With a collision-limit estimate on r²SCAN-D4//PBE0-D3(BJ) with Lindemann falloff, we obtain for the gas-phase reaction Co(Me-amd)2 → Co(Me-amd) + Me-amd (Me-amd: N,N'-dimethylacetamidinate) (remark: not checked against measurements; a ground state's spin is unsure) a log10(k_max / s⁻¹) at 300 °C in 100 Pa N2, with k_max an upper bound on the rate constant of -14.8.

With transition-state theory on ωB97M(2)//PBE0-D3(BJ) with Lindemann falloff, we obtain for the gas-phase reaction BH2N(C(CH3)(NCH3))(CH3) → CH3NC(CH3)NCH2 + BH3 (remark: the same calculation in ωB97M-V missed its lab check on main-group rates; the saddle lies below the separated products) a log10(k_max / s⁻¹) at 300 °C in 100 Pa N2, with k_max an upper bound on the rate constant of -5.5.